DFT results

At the r2SCAN+rVV10 level, HgCdSeS (I2₁2₁2₁, No. 24) shows a formation energy of -0.48 eV atom⁻¹.
According to r2SCAN meta-GGA, VBO₄ (I4₁/amd, No. 141) has a formation energy of -2.34 eV atom⁻¹.
At the r2SCAN meta-GGA level, Zr2In (P63/mmc) shows a formation energy of -0.34 eV atom⁻¹.
According to r2SCAN meta-GGA, Au₂Hf₃Zr₄N₆ (R3̄m, No. 166) has a formation energy of -1.63 eV atom⁻¹.
At the r2SCAN meta-GGA level, Cs₂MgSn (Cmcm, No. 63) shows a formation energy of -0.21 eV atom⁻¹.
According to r2SCAN meta-GGA, Cr₃Te₂Se₂ (C2/m, No. 12) has a formation energy of -0.65 eV atom⁻¹.
At the r2SCAN meta-GGA level, TlLaW2O8 (I-4) shows a formation energy of -2.54 eV atom⁻¹.
At the HSE06 hybrid DFT level, NaZnAs (P4/nmm, No. 129) shows a formation energy of -0.51 eV atom⁻¹.
According to HSE06 hybrid DFT, CoInGaO₄ (P2/m, No. 10) has a formation energy of -1.73 eV atom⁻¹.
According to r2SCAN meta-GGA, Be₂GaSi₂N₅ (P2₁, No. 4) has a formation energy of -1.22 eV atom⁻¹.
According to r2SCAN+U+rVV10, TlMoReO₇ (Cmc2₁, No. 36) has a formation energy of -1.75 eV atom⁻¹.
At the r2SCAN meta-GGA level, BaLaPd₆ (P4/mmm, No. 123) shows a formation energy of -0.56 eV atom⁻¹.
According to r2SCAN+rVV10, ordered W₀.₅Mo₀.₅Te₂ (Pmn2₁, No. 31) has a formation energy of -0.20 eV atom⁻¹.
According to r2SCAN meta-GGA, Pb₂Ge(SeO₃)₄ (P2₁/c, No. 14) has a formation energy of -1.13 eV atom⁻¹.
At the r2SCAN+rVV10 level, Li₂InGaTe₂Se₂ (C2, No. 5) shows a formation energy of -0.87 eV atom⁻¹.
According to r2SCAN meta-GGA, Hf₄MoTe₄ (I4/m, No. 87) has a formation energy of -0.68 eV atom⁻¹.
According to r2SCAN meta-GGA, NaZrPd₆ (P4/mmm, No. 123) has a formation energy of -0.48 eV atom⁻¹.
According to r2SCAN0, SrPd₇ClF₁₅ (R3, No. 146) has a formation energy of -1.92 eV atom⁻¹.
At the r2SCAN+rVV10 level, BC8 Sn shows a formation energy of 0.08 eV atom⁻¹. When Sn (grey tin, Fd-3m) is measured, the formation enthalpy is -2.09 kJ/mol (298 K, relative to white tin).
According to r2SCAN meta-GGA, Sr₄As₂O (I4/mmm, No. 139) has a formation energy of -1.86 eV atom⁻¹.
According to r2SCAN+rVV10, HfGe₂MoTe₃O₂F₁₆ (P1, No. 1) has a formation energy of -2.54 eV atom⁻¹.
According to r2SCAN meta-GGA, BaSrHfNbO₆ (F4̄3m, No. 216) has a formation energy of -3.33 eV atom⁻¹.
According to r2SCAN meta-GGA, CsCo20As6 (Cm) has a formation energy of 0.03 eV atom⁻¹.
At the r2SCAN meta-GGA level, Mn₃Fe₃OsN₇ (R3, No. 146) shows a formation energy of -0.18 eV atom⁻¹.